According to MVS, L12 YbTl3 (remark: 4f levels left out) has a calculated bandgap of 0.00 eV. At the HISS level, Mn6FeCo5 in Immm shows a calculated bandgap of 0.00 eV. At the HSE06 hybrid DFT level, the (110) surface of Nb3Ni2 in I4/mmm (6.8 Å film) shows a calculated bandgap of 0.00 eV. According to HSE06 hybrid DFT, PdNi5Te4Se4 in Imm2 has a calculated bandgap of 0.00 eV. At the LDA (VWN) level, a 2D sheet of TiNbSe in P4/nmm (2 layers) shows a calculated bandgap of 0.00 eV. At the HSE06 hybrid DFT level, the (010) surface of suredaite (PbSnS3) (3.9 Å film) shows a calculated bandgap of 3.16 eV. Measurements on bulk PbSnS3 (orthorhombic, Pnma) find a band gap of 1.05 eV. According to r2SCAN meta-GGA, Nb3MoCo4Si4 in Pm has a calculated bandgap of 0.00 eV. According to HSE06 hybrid DFT, the (111) surface of AuCu3-type YPd3 (7.0 Å film) has a calculated bandgap of 0.00 eV. As measured, bulk YPd3 (Pm-3m) has a band gap of 0 eV (a metal, no gap). At the HSE06 hybrid DFT level, B6AlInSb6As2 in Fmm2 (remark: doubtful) shows a calculated bandgap of 0.20 eV. According to HISS, the (100) surface of NaBTiO4 in I-4 (12.3 Å film) has a calculated bandgap of 3.03 eV. According to HISS, the (110) surface of ordered Zr0.8Ti0.2C in I4/mmm (9.2 Å film) has a calculated bandgap of 0.00 eV. According to HSE06 hybrid DFT, CsVAs2S7 in C2 has a calculated bandgap of 2.32 eV. According to HSE06 hybrid DFT, the (100) surface of VZnGa2 in I-4m2 (5.4 Å film) has a calculated bandgap of 0.00 eV. According to HSE06 hybrid DFT, CaY3Bi4 in P2/c has a calculated bandgap of 0.00 eV. At the DFT (PBEsol) level, PtZn4Ag4 in Cm shows a calculated bandgap of 0.00 eV. At the HISS level, the (010) surface of Bi3TeSe3 in P2_1/m (8.1 Å film) shows a calculated bandgap of 1.00 eV. According to HSE06 hybrid DFT, Hf2Zr3Al in Amm2 has a calculated bandgap of 0.00 eV. At the HSEsol level, the (001) surface of V3B3C in Cmcm (5.9 Å film) shows a calculated bandgap of 0.00 eV. According to HSE06 hybrid DFT, the (010) surface of AgInSTe in Cc (4.3 Å film) has a calculated bandgap of 2.67 eV. At the N12-SX level, the (11-20) surface of KIrSe2 in R-3m (9.7 Å film) shows a calculated bandgap of 1.04 eV. According to HSE06 hybrid DFT, the (110) surface of Cu2HgSiSe2Te2 in Fmm2 (5.9 Å film) has a calculated bandgap of 0.67 eV. At the DFT-LDA level, the (101) surface of MoAl4 in I4/m (12.4 Å film) shows a calculated bandgap of 0.00 eV. According to r2SCAN meta-GGA, the (001) surface of praseodymium orthoarsenate in I4_1/a (5.7 Å film) (remark: doubtful: the cell isn't fully relaxed) has a calculated bandgap of 0.99 eV. According to DFT (PBEsol), the (110) surface of Y5Te in P4/mmm (13.4 Å film) has a calculated bandgap of 0.00 eV. According to r2SCAN+rVV10, the (001) surface of Mg8AuAl2 in Immm (7.1 Å film) has a calculated bandgap of 0.00 eV. According to HSE12s, a (001) thin film of SrCuSn2 (about 9 Å thick, with Pb for the outermost Sn) has a calculated bandgap of 0.00 eV. According to DFT-LDA, the (001) surface of Ta2MoGe2Si4 in C2 (19.8 Å film) has a calculated bandgap of 0.00 eV. According to HSEsol, the (100) surface of CaCoMnGe2 in I-4m2 (7.9 Å film) has a calculated bandgap of 0.00 eV. At the DFT (PBEsol) level, LiSnAs in R-3m shows a calculated bandgap of 0.00 eV. At the HSE06 hybrid DFT level, KNaTlPO4 in I-4 shows a calculated bandgap of 4.91 eV. At the r2SCAN+D3(BJ)-ATM level, RbSnCl2I in P2_1/m shows a calculated bandgap of 2.36 eV. At the HSE03 level, the (100) surface of MgZn2Se3 in I-4m2 (10.1 Å film) shows a calculated bandgap of 2.83 eV.